Formula & Symmetry & System & Method & Ionization energy [eV] \\
\hline
AlGeP (11-20) & P3m1 & AlGeP termination above AlGeP, from the bulk band edges & HSE06 & 5.14 \\
Mg3Nb6O11 (0001) & P-3m1 & Mg termination above 3 O, from the bulk band edges & HSE06 & 4.14 \\
K2PdAs2 (110) & Cmcm & K termination above As, from the bulk band edges & r2SCAN+rVV10 & 2.06 \\
SrSnSi3O9 (11-20) & P-6c2 & SiO2 termination above O, from the bulk band edges & HSE06 & 9.07 \\